Simulation summary

- layered hexagonal (held flat) AlN with Hf on 6.25% of the cation sites and compensating vacancies on 2.08% of the cation sites, clamped to the wurtzite phase's (0001) plane at +1% biaxial strain, one quasi-random Al44Hf3N48 cell: r²SCAN+rVV10 (remark: not checked against measurements) film energy relative to the wurtzite-type film 286.0 meV per formula unit
- (Ca, Si) co-doped layered hexagonal AlN with 16.7% Ca and 16.7% Si on the cation sites, layers held flat, epitaxially strained to the (0001) plane of the wurtzite phase at -1% biaxial strain, single Al$_{32}$Ca$_{8}$Si$_{8}$N$_{48}$ SQS: r2SCAN (remark: not checked against measurements) film energy relative to the wurtzite-type film 531.3 meV per formula unit
- layered hexagonal (held flat) AlN with Mg on 16.7% of the cation sites and Hf on 16.7% of the cation sites, clamped to the wurtzite phase's (0001) plane at -1% biaxial strain, one quasi-random Al32Mg8Hf8N48 cell: r²SCAN+rVV10 (remark: not checked against measurements) film energy relative to the wurtzite-type film 324.0 meV per formula unit
- layered hexagonal GaN doped with 8.33 cat% In, held flat, epitaxially strained to the (0001) plane of the wurtzite phase at -1% biaxial strain, single Ga$_{44}$In$_{4}$N$_{48}$ SQS: HSE06 on r²SCAN+rVV10 geometries (remark: not checked against measurements) film energy relative to the wurtzite-type film 614.1 meV per formula unit
- (Zn, Si) co-doped layered hexagonal GaN with 8.33% Zn and 8.33% Si on the cation sites, layers held flat, epitaxially strained to the (0001) plane of the wurtzite phase at +2% biaxial strain, single Ga$_{40}$Zn$_{4}$Si$_{4}$N$_{48}$ SQS: HSE06 on r²SCAN+rVV10 geometries (remark: not checked against measurements) film energy relative to the wurtzite-type film 468.5 meV per formula unit
- (Ca, Zr) co-doped layered hexagonal AlN with 16.7% Ca and 16.7% Zr on the cation sites, layers held flat, epitaxially strained to the (0001) plane of the wurtzite phase at 0% biaxial strain, single Al$_{32}$Ca$_{8}$Zr$_{8}$N$_{48}$ SQS: HSE06 on r²SCAN+rVV10 geometries (remark: not checked against measurements) film energy relative to the wurtzite-type film 305.8 meV per formula unit
- (Zn, Ti) co-doped layered hexagonal GaN with 8.33% Zn and 8.33% Ti on the cation sites, layers held flat, epitaxially strained to the (0001) plane of the wurtzite phase at -2% biaxial strain, single Ga$_{40}$Zn$_{4}$Ti$_{4}$N$_{48}$ SQS: HSE06 on r²SCAN+rVV10 geometries (remark: not checked against measurements) film energy relative to the wurtzite-type film 578.4 meV per formula unit
- (Zn, Zr) co-doped layered hexagonal GaN with 8.33% Zn and 8.33% Zr on the cation sites, layers held flat, epitaxially strained to the (0001) plane of the wurtzite phase at +2% biaxial strain, single Ga$_{40}$Zn$_{4}$Zr$_{4}$N$_{48}$ SQS: LDA (remark: not checked against measurements) film energy relative to the wurtzite-type film 352.4 meV per formula unit
- (Ca, Ti) co-doped layered hexagonal AlN with 16.7% Ca and 16.7% Ti on the cation sites, layers held flat, epitaxially strained to the (0001) plane of the wurtzite phase at -2% biaxial strain, single Al$_{32}$Ca$_{8}$Ti$_{8}$N$_{48}$ SQS: PBEsol (remark: not checked against measurements) film energy relative to the wurtzite-type film 430.1 meV per formula unit
- (Mg, Si) co-doped layered hexagonal GaN with 8.33% Mg and 8.33% Si on the cation sites, layers held flat, epitaxially strained to the (0001) plane of the wurtzite phase at -2% biaxial strain, single Ga$_{40}$Mg$_{4}$Si$_{4}$N$_{48}$ SQS: r2SCAN (remark: not checked against measurements) film energy relative to the wurtzite-type film 633.5 meV per formula unit
- layered hexagonal Al$_{0.67}$Sc$_{0.33}$N doped with 16.7 cat% Y, held flat, epitaxially strained to the (0001) plane of the wurtzite phase at 0% biaxial strain, single Al$_{24}$Sc$_{16}$Y$_{8}$N$_{48}$ SQS: HSE06 on r²SCAN+rVV10 geometries (remark: not checked against measurements) film energy relative to the wurtzite-type film 172.3 meV per formula unit
- layered hexagonal (held flat) AlN with Y on 33.3% of the cation sites, clamped to the wurtzite phase's (0001) plane at +2% biaxial strain, one quasi-random Al32Y16N48 cell: LDA (remark: not checked against measurements) film energy relative to the wurtzite-type film 202.6 meV per formula unit
- layered hexagonal ZnO doped with 25 cat% Ca, held flat, epitaxially strained to the (0001) plane of the wurtzite phase at 0% biaxial strain, single Zn$_{36}$Ca$_{12}$O$_{48}$ SQS: r²SCAN+rVV10 (remark: not checked against measurements) film energy relative to the wurtzite-type film 154.7 meV per formula unit
- (Mg, Zr) co-doped layered hexagonal AlN with 8.33% Mg and 8.33% Zr on the cation sites, layers held flat, epitaxially strained to the (0001) plane of the wurtzite phase at +2% biaxial strain, single Al$_{40}$Mg$_{4}$Zr$_{4}$N$_{48}$ SQS: LDA (remark: not checked against measurements) film energy relative to the wurtzite-type film 160.6 meV per formula unit
- (Ca, Hf) co-doped layered hexagonal AlN with 8.33% Ca and 8.33% Hf on the cation sites, layers held flat, epitaxially strained to the (0001) plane of the wurtzite phase at -2% biaxial strain, single Al$_{40}$Ca$_{4}$Hf$_{4}$N$_{48}$ SQS: r²SCAN+rVV10 (remark: not checked against measurements) film energy relative to the wurtzite-type film 513.7 meV per formula unit
- (Mg, Si) co-doped layered hexagonal AlN with 8.33% Mg and 8.33% Si on the cation sites, layers held flat, epitaxially strained to the (0001) plane of the wurtzite phase at -1% biaxial strain, single Al$_{40}$Mg$_{4}$Si$_{4}$N$_{48}$ SQS: r²SCAN+rVV10 (remark: not checked against measurements) film energy relative to the wurtzite-type film 499.0 meV per formula unit
- (Zn, Zr) co-doped layered hexagonal AlN with 16.7% Zn and 16.7% Zr on the cation sites, layers held flat, epitaxially strained to the (0001) plane of the wurtzite phase at -1% biaxial strain, single Al$_{32}$Zn$_{8}$Zr$_{8}$N$_{48}$ SQS: r2SCAN (remark: not checked against measurements) film energy relative to the wurtzite-type film 378.9 meV per formula unit
- layered hexagonal ZnO doped with 8.33 cat% Cd, held flat, epitaxially strained to the (0001) plane of the wurtzite phase at -3% biaxial strain, single Zn$_{44}$Cd$_{4}$O$_{48}$ SQS: r²SCAN+rVV10 (remark: not checked against measurements) film energy relative to the wurtzite-type film 367.9 meV per formula unit